{"compound": "TaNI3(ads) on nitrogen-terminated ε-TaN(10-11)", "method": "rev-vdW-DF2", "remark": "some starts fell apart, so it may be short-lived", "shortest bond from adsorbate Ta to surface N [Å]": 2.04, "shortest bond from adsorbate Ta to surface Ta [Å]": 2.71, "shortest bond from adsorbate I to surface Ta [Å]": 2.97, "shortest bond from adsorbate N to surface Ta [Å]": 2.06, "longest Ta-I bond length within the adsorbate [Å]": 3.25, "Ta-N bond length within the adsorbate [Å]": 1.91}